First-principles data

Formula  Symmetry  Method  Result  lab value
Rb6OSe2  P-3m1  an optimally tuned hybrid (PBE-based, with a spin-orbit correction)  calculated excess of the least direct gap over the band gap, by the optimally tuned hybrid 0.00 eV  -
TcAlGe  C2/m  r2SCAN  mean electron effective mass 0.51 m_e  -
vacancy-ordered double perovskite cesium tellurium bromide  -  r2SCAN+rVV10  formation energy -1.25 eV/atom  -
TlPbF3  R3c, rhombohedral  r2SCAN  calculated band gap 4.03 eV  -
CaLa2O3Te  C2/m, monoclinic  r2SCAN  formation energy -3.22 eV/atom  -
S3O8  P1, triclinic  r2SCAN+rVV10  formation energy -1.10 eV/atom  -
Zr2MoRu  Fm-3m  LDA  formation energy -0.28 eV/atom  -
LiSbS2  I41/amd, tetragonal  HSE06  calculated band gap 0.00 eV  -
FeRhIr4  C2/m, monoclinic  r2SCAN  formation energy -0.06 eV/atom  -
GeBrF  Pnma  r2SCAN+rVV10  net magnetic moment 0.00 μB/atom  -
ZrRuSb  F-43m, cubic  r2SCAN  resistivity at 300 K of a square wire 8 nm wide in r2SCAN 74.6 μΩ cm  -
CaBi2Br2  R-3m, rhombohedral  r2SCAN+rVV10, averaged at 300 K  mean hole mass 0.37 mₑ  -
SnTaO3F  Pna21, orthorhombic  r2SCAN  formation energy -2.66 eV/atom  -
HfTaN2  P63/mmc, hexagonal  time-dependent LDA  main peak of electron energy loss by TDDFT 25.3 eV  -
VS2 (vanadium disulfide)  P-3m1, trigonal  PBEsol  net magnetic moment 0.00 μB/atom  -
NaBeSb  P63/mmc  G0W0@r2SCAN  least direct gap by G0W0 from r2SCAN 2.41 eV; excess of the least direct gap over the band gap by G0W0 from r2SCAN 0.59 eV  -
ZrCdIn2  P4/mmm  PBEsol  volume 20.9 Å³/atom  -
Li4WO5  I4, tetragonal  HSE06  formation energy -2.21 eV/atom  -
K2SnCl6 (potassium hexachlorostannate)  P21/c, monoclinic  r2SCAN+rVV10  formation energy -1.79 eV/atom  K2SnCl6 (Fm-3m): formation enthalpy -1518 kJ/mol (single crystal, 298 K)
KBaNbO4  P4/nmm, tetragonal  r2SCAN  net magnetic moment 0.00 μB/atom  -
SrAlSbTe  P3m1, trigonal  r2SCAN  volume 33.6 Å³/atom  -
Mn3As2  Amm2, orthorhombic  r2SCAN  density 6.00 g/cm³; cohesive energy 3.36 eV/atom; states at Fermi level 0.08 per eV per atom  -
K2Al2As2O7  P63mc, hexagonal  HSE06  calculated band gap 5.83 eV  -
Sc2MoTc3  P63/mmc, hexagonal  r2SCAN  formation energy -0.26 eV/atom  -